Simulation summary

| crystal | space group | system | theory | remark | surface energy γ [J m⁻²] | experimental value |
|---|---|---|---|---|---|---|
| Cs₂CdGeTe₄ | I-42m | (110) facet | r²SCAN+rVV10 | may be polar | 0.65 | - |
| FeAl₃ | P4₂/mnm | (221) facet, no spin | r2SCAN | may be polar | 2.01 | - |
| LiBa₂SrGaP₂H₂S | Pmm2 | (001) facet | r2SCAN | - | 0.66 | - |
| YWB4 | Pbam | (041) surface | r²SCAN+rVV10 | - | 2.76 | - |
| ScPtAl | Pnma | (112) facet | r2SCAN | - | 1.66 | - |
| ZnBe₃Te₄ | P-43m | (331) facet | r²SCAN+rVV10 | - | 0.67 | - |
| KBaYMoO6 | F-43m | (311) surface | r2SCAN | may be polar | 1.24 | - |
| Ru5Si3 | P4/mmm | (104) surface | r2SCAN | - | 2.03 | - |
| V2MoC3 | P-6m2 | (10-11) surface | r2SCAN | - | 2.38 | - |
| Pb₃Sb₄O₉ | R3 | (10-10) facet | r2SCAN | - | 0.19 | - |
| Cd₂Sn₅O₉Te₂ | P1 | (001) facet | r²SCAN+rVV10 | - | 0.12 | - |
| TiO₂ | P4₂/nmc | (113) facet | r2SCAN | perhaps lowered by a distortion | 0.88 | TiO2 (rutile, P42/mnm): mean surface energy 2.2 J/m² (calorimetry) |
| GeWO₄ | P2₁3 | (211) facet | r²SCAN+U | - | 0.24 | - |
| NaAlS2 | Pbca | (010) surface | r²SCAN+rVV10 | - | 0.71 | - |
| NdInO₃ | P6₃cm | (11-20) facet | r²SCAN+rVV10 | - | 1.09 | - |
| MoP | P-6m2 | (11-22) facet | r2SCAN | - | 2.23 | - |
| CaCu2Ga | P63/mmc | (0001) surface | r2SCAN | - | 0.92 | - |
| BeGeP₂ | Pmma | (103) facet | r2SCAN | - | 0.83 | - |
| Sr₂CaOs₉Pt₃Sb₃₆ | P-3 | (02-21) facet | r2SCAN | may be polar | 1.00 | - |
| K4HgGa12Sb4P6 | I-43m | (100) surface | r2SCAN | - | 0.66 | - |
| Zr₂Ir₂GeTe | P-4m2 | (201) facet | PBEsol | may be polar | 1.74 | - |
| Y₄AsSe₃ | P6₃/mmc | (10-12) facet | PBEsol | - | 0.99 | - |
| Be₃V₂O₈ | P-4 | (001) facet | r2SCAN | - | 1.08 | - |
| MnPdPt₂O₆ | Cmmm | (001) facet | r²SCAN+U | - | 1.70 | - |
| ordered In₀.₅Al₀.₅N | Pna2₁ | (100) facet | r²SCAN+rVV10 | - | 2.05 | - |
| In4GaN5 | Cmc21 | (110) surface | r²SCAN+rVV10 | - | 1.79 | - |
| ZnInON | Pca2₁ | (010) facet | r2SCAN | - | 0.90 | - |
| NaSr3Ta4O12 | Im-3 | (100) surface | r2SCAN | - | 1.26 | - |
| FeMo₃S₄ | P-1 | (001) facet | r2SCAN | - | 0.45 | - |
| KY2BiAl2Ti2O12 | P1 | (100) surface | r2SCAN | may be polar | 0.96 | - |
| Mg₂AlSbN₄ | Pmn2₁ | (120) facet | r2SCAN | - | 1.58 | - |
| Ba₂Y₂O₅ | C2/m | (100) facet | r2SCAN | - | 0.57 | - |